Simulation summary

r²SCAN+rVV10 with HSE06 band edges predicts that the iridium oxide (110)–palladium diselenide monolayer interface (remark: this method failed a lab check: a barrier's change between two contacts, against spectra) has an electron barrier of 1.29 eV and a hole barrier of 0.954 eV.

r²SCAN+rVV10 predicts that the magnesium zirconium nitride Mg2Zr2N (P-3m1) has a work of adhesion to Mg(0001) by r2SCAN+rVV10 of 1.66 J/m².

r²SCAN+rVV10 gives rock-salt cadmium oxide (100) on a monoclinic scandium niobate (11-1) substrate a work of separation of 1.33 J/m², a shortest distance across of 2.10 Å and an interface dipole of -2.14 eV.

r²SCAN+rVV10 predicts that tetragonal copper indium sulfide (110) on a perovskite yttrium scandate (100) substrate has a work of separation of 1.13 J/m², a shortest distance across of 2.07 Å and an interface dipole of 1.32 eV.

dielectric-dependent PBE0 gives the a-GeSiO4/gallium nitride heterojunction (remark: a learned potential made the glass) a calculated insulator gap of 8.22 eV.

r²SCAN+rVV10 with HSE06 band edges predicts that Pnma PbBr2(101) on P-3m1 Pd3P2S8(0001) has a valence offset (film less substrate) of -0.186 eV and a conduction offset (film less substrate) of 0.803 eV.

r²SCAN+rVV10 gives fcc platinum(100) on a tetragonal iron palladium (001) substrate, coincidence cell 2 a work of separation of 6.44 J/m², a shortest distance across of 2.63 Å and a contact potential of 1.42 eV.

r²SCAN+rVV10 with HSE06 band edges gives a bilayer with molybdenum diselenide on top of molybdenum ditelluride an electron barrier from the lower sheet into the upper of -0.0442 eV.